Calculated properties

With r²SCAN, we obtain for Cu₄KRb₃O₄ (Imm2) a formation energy per atom of -1.06 eV atom⁻¹. Calculations on AgYTe₂ (Pmm2) with MS0 yield a formation energy per atom of -0.90 eV atom⁻¹. With HSE, we obtain for YCrSi (P4/nmm) (remark: not the ground state; doubtful) a formation energy per atom of -0.09 eV atom⁻¹. With GGA-PBEsol, we obtain for InAsO₄ (I4₁/a) a formation energy per atom of -1.45 eV atom⁻¹. Measurements on InAsO4 (phase not stated) find a formation enthalpy of -233.8 kcal/mol, or -1.69 eV/atom (298 K). Calculations on Ga₂In₄N₃As₃ (P3m1) with DFT-LDA yield a formation energy per atom of -0.06 eV atom⁻¹. With PET-OMAD-S (machine-learned potential), we obtain for KGeAs (P6₃mc) a formation energy per atom of -0.32 eV atom⁻¹. With r²SCAN, we obtain for Al₂Ga₂P₃As (P3m1) a formation energy per atom of -0.60 eV atom⁻¹. Calculations on WMoRh2 (I4/mmm) with r²SCAN yield a formation energy per atom of -0.17 eV atom⁻¹. With PET-OMat-S (machine-learned potential), we obtain for CuKSe (Cmcm) a formation energy per atom of -0.66 eV atom⁻¹. With r²SCAN+D3(BJ), we obtain for Au₂P₂Se₃S (P1) a formation energy per atom of -0.09 eV atom⁻¹. With DFT-LDA, we obtain for ZnCu₂SiS₂Se₂ (Fmm2) a formation energy per atom of -0.54 eV atom⁻¹. With r²SCAN, we obtain for Ag₃Zr₂ (I4/mmm) a formation energy per atom of 0.00 eV atom⁻¹. With GGA-PBEsol, we obtain for PtRu (P4/nmm) a formation energy per atom of -0.04 eV atom⁻¹. Calculations on CoMnSrAs₂ (F222) with HSE (remark: doubtful) yield a formation energy per atom of -0.78 eV atom⁻¹. With r²SCAN+SOC, we obtain for HgCs₂Cl (Cmcm) a formation energy per atom of -1.24 eV atom⁻¹. Calculations on Rh₂Pt (Cmcm) with GGA-PBEsol yield a formation energy per atom of 0.04 eV atom⁻¹.